First-principles data

Within ωB97M-V//ωB97X-D3(BJ), the F⁻ + CH₂I dissociation channel of the weakly bound gas-phase adduct CH₂FI⁻ (remark: not checked against measurements) is found to have a ΔE_diss(0 K) of 2.28 eV. the gas-phase dissociation 1-C4F8⁻ → C2F5⁻ + C2F3 (parent molecule: octafluoro-1-butene) was studied in ωB97M-V//ωB97X-D3(BJ) (remark: not checked against measurements), where its ΔE_diss(0 K) equals 3.08 eV. Within ωB97M-V//ωB97X-D3(BJ), the unimolecular decomposition SeO₂F⁻ → O + SeOF⁻ in vacuum (remark: not checked against measurements) is found to have a ΔE_diss(0 K) of 5.01 eV. the gas-phase dissociation Sn(nBu)Cl2⁻ → SnCl2⁻ + nBu was studied in ωB97M-V//ωB97X-D3(BJ) (remark: not checked against measurements), where its ΔE_diss(0 K) equals 2.41 eV. Within ωB97M-V//ωB97X-D3(BJ), the gas-phase dissociation HfCp(OH)2⁻ → Hf(OH)2⁻ + Cp (remark: not checked against measurements) is found to have a ΔE_diss(0 K) of 4.10 eV. Within ωB97M-V//ωB97X-D3(BJ), the gas-phase dissociation Cu(hfac)(vtms)⁻ → Cu(vtms)⁻ (as loosely held pieces) + hfac (hfac: hexafluoroacetylacetonato, vtms: vinyltrimethylsilane) (remark: not checked against measurements) is found to have a ΔE_diss(0 K) of 5.54 eV. the gas-phase dissociation MoO2(OEt)⁻ → MoO(OEt)⁻ + O was studied in ωB97M-V//ωB97X-D3(BJ) (remark: not checked against measurements), where its ΔE_diss(0 K) equals 7.06 eV. the gas-phase dissociation of the loosely bound AlH₃(OH₂)⁻ complex into AlH₃⁻ and H₂O was studied in ωB97M-V//ωB97X-D3(BJ) (remark: not checked against measurements; the ion is at best metastable; a dipole-bound anion wouldn't show in this basis), where its ΔE_diss(0 K) equals 0.38 eV. Within ωB97M-V//ωB97X-D3(BJ), the gas-phase dissociation RhCp⁻ → Rh⁻ + Cp (remark: not checked against measurements; an atom's spin-orbit lowering may be too small) is found to have a ΔE_diss(0 K) of 2.80 eV. Within ωB97M-V//ωB97X-D3(BJ), the gas-phase dissociation Rh(thd)(CO)⁻ → Rh(CO) + thd⁻ (thd: 2,2,6,6-tetramethyl-3,5-heptanedionato) (remark: not checked against measurements) is found to have a ΔE_diss(0 K) of 2.12 eV. the gas-phase dissociation C6HF5⁻ → C6HF4 (SMILES Fc1[c]cc(F)c(F)c1F) + F⁻ (parent molecule: pentafluorobenzene) was studied in ωB97M-V//ωB97X-D3(BJ) (remark: not checked against measurements), where its ΔE_diss(0 K) equals 2.24 eV. Within ωB97M-V//ωB97X-D3(BJ), the Rh(C₂H₄)⁻ + CO dissociation channel of gas-phase Rh(C₂H₄)(CO)⁻ (remark: not checked against measurements; unsure, as CCSD(T) disagrees; spin-contaminated) is found to have a ΔE_diss(0 K) of 2.61 eV. Within ωB97M-V//ωB97X-D3(BJ), the gas-phase dissociation SiMe2(OEt)2⁺ → SiMe2(OEt) + OEt⁺ (rearranged) (remark: not checked against measurements) is found to have a ΔE_diss(0 K) of 2.33 eV. Within ωB97M-V//ωB97X-D3(BJ), the gas-phase dissociation Me2NNH2⁺ → CH3N(CH2)NH2 + H⁺ (parent molecule: 1,1-dimethylhydrazine) (remark: not checked against measurements) is found to have a ΔE_diss(0 K) of 10.18 eV. Within ωB97M-V//ωB97X-D3(BJ), the dissociation of Co(CO)₃(NO)⁺ into Co(CO)₂(NO) and CO⁺ in the gas phase (remark: not checked against measurements; spin-contaminated) is found to have a ΔE_diss(0 K) of 7.86 eV. the gas-phase dissociation PdCl2(PMe3)⁺ → PdCl2⁺ + PMe3 was studied in ωB97M-V//ωB97X-D3(BJ) (remark: not checked against measurements), where its ΔE_diss(0 K) equals 4.99 eV.